Simulation summary

Within HSE06, Zr3Ti3CoS2 [P-62m] is found to have a cell volume per atom of 16 Å3/atom.

Within HSE06, NbW4Mo5 [P4/mmm, #123] is found to have a density of states within about 0.2 eV of the Fermi energy of 0.475 states/eV per atom.

Within PET-OMat-S (machine-learned potential), a substitutional arsenic impurity at the silicon site in YSiO [R-3m, #166] (1 out of 14) is found to have an energy of substitution of 0.0 eV.

Within DD-PBE0, a substitutional sulfur impurity at the oxygen site (4-fold site) in orthorhombic magnesium metasilicate perovskite (1 out of 24) is found to have a calculated largest gap near E_F of 7.378 eV and a calculated energy gap between occupied and unoccupied states of 7.378 eV. In experiments on undoped MgSiO3 (enstatite, Pbca), the band gap is 8.8 eV (300 K, normal-incidence specular reflectance).

The (11-20) surface of YHfP2 [R-3m] (5.7 Å film) was studied in PBEsol, where its work function Φ equals 3.8 eV.

Within HSE06, a substitutional phosphorus impurity at the sulfur site (site 2 of 5) in a sheet of ZrSn4S10 (1 out of 20) (remark: doubtful) is found to have an electron affinity χ of 5.8 eV.

Within PBE0-1/3, a substitutional germanium impurity at the carbon site in AgNCO [P2_1/m, #11] (1 out of 8) is found to have a calculated largest gap near E_F of 4.654 eV and a calculated energy gap between occupied and unoccupied states of 4.654 eV.

A (11-20) slab of Ti4InC2P [P-6m2, #187] (film 6.2 angstroms in thickness) was studied in r2SCAN+SOC (remark: doubtful: it includes the strain energy of another functional's geometry), where its specific surface energy equals 2.3 J/m^2.

Within r2SCAN+SOC, the (010) surface of Ga2AlB2As5 [Cm] (7.4 Å film) is found to have an electron affinity χ of 4.2 eV.

ordered Sr0.2Ca0.8O [C2/m, #12] was studied in rigid-ion Morse (force field), where its Voigt–Reuss–Hill shear modulus equals 59.34 GPa, its Young's modulus (Voigt–Reuss–Hill average) equals 150.4 GPa, its isotropic Poisson ratio (VRH) equals 0.268, its isotropic aggregate V_P equals 6.993 km s⁻¹, its transverse acoustic velocity v_T in polycrystalline form equals 3.939 km s⁻¹ and its Debye temperature from elastic constants equals 538.3 K.

ordered In1.5Ga1.5BAs4 [Pm, #6] was studied in r2SCAN, where its length of lattice vector a equals 6.951 Å, its b-axis length equals 3.954 Å and its c-axis length equals 13.13 Å.

Within HSE06, a (100) slab of WMoCr [P4/nmm, #129] (film 6.1 angstroms in thickness) is found to have a calculated electronic band gap of 0.0 eV.

Ru7Ir5 [P3m1, #156] was studied in HISS, where its density of states within about 0.4 eV of the Fermi energy equals 0.601 states/eV per atom.

The (110) surface of Sc3BC3 [P4/mmm] (11.7 Å film) was studied in SevenNet-l3i5 (machine-learned potential), where its specific surface energy equals 1.1 J/m^2.

A (100) slab of BaZn2Bi2 [I4/mmm, #139] (film 10.0 angstroms in thickness) was studied in SOGGA, where its calculated electronic band gap equals 0.0 eV.

A neutral gold-on-palladium antisite in PdAu [C2/m, #12] (supercell size: 36 atoms) was studied in PBEsol (remark: doubtful: the average over energy may be far from the value at the Fermi level itself, and can even change the other way), where its density of states within about 0.4 eV of the Fermi energy equals 0.877 states/eV per atom.

A substitutional lead impurity at the tin site (site 5 of 5) in Sn5Ge8C [Cm, #8] (1 out of 15) was studied in SOGGA, where its calculated energy gap between occupied and unoccupied states equals 0.000 eV.

Within HSE06, the (100) surface of BaZnO2 [Pnma] (9.0 Å film) is found to have a specific surface energy of 0.9 J/m^2.

Within HSE06, a substitutional manganese impurity at the osmium site in α-osmium tetraphosphide (1 out of 6) (remark: doubtful: the step to a band edge, which was taken from another method's bands, may not hold here) is found to have a calculated largest gap near E_F of 0.954 eV and a calculated energy gap between occupied and unoccupied states of 0.954 eV. As measured, undoped OsP4 (r, CdP4 type, P21/c) has a band gap of 0.4 eV (powder, 300 to 500 K, thermal gap, twice the resistivity activation energy, resistivity vs temperature).

A (100) slab of SmNi2Si2 [I4/mmm, #139] (film 4.0 angstroms in thickness) was studied in PBEsol, where its work function Φ equals 3.9 eV.

The (11-20) surface of HfTaNb2C4 [R3m] (6.3 Å film) was studied in HSE06, where its calculated electronic band gap equals 0.0 eV.

Within r2SCAN, a (001) slab of ThPt2 [I4/mmm, #139] (film 21.5 angstroms in thickness) is found to have a specific surface energy of 1.2 J/m^2.

Within PBEsol, ordered In3Ga6As1.5Sb6.5Bi [P3, #143] (dopants far apart) (remark: doubtful: the reference from which the result counts may be unsound) is found to have a pairwise interaction energy ΔE_int (positive = repulsive) of -0.025 eV.

A neutral vacancy on the tantalum sublattice in Zr5TaSb2 [C2/c, #15] (supercell size: 32 atoms) was studied in HSE12s, where its density of states within about 0.4 eV of the Fermi energy equals 0.765 states/eV per atom.